indium zinc oxide (amorphous, 2 In per 1 Zn), O atom (bonded to 3 In and 1 Zn; 3.26 Å from the defect) at an O vacancy holding one H (charge +1; as H on metal; the missing O was bonded to 3 In; nearest metals In at 2.0 Å, In at 2.3 Å, In at 3.4 Å, In at 3.6 Å and In at 3.8 Å)
functional: LAK on r²SCAN geometries
remark: such values missed their lab check; a learned potential made the glass
¹⁷O quadrupole coupling C_Q (eQV_zz/h): 1.99 MHz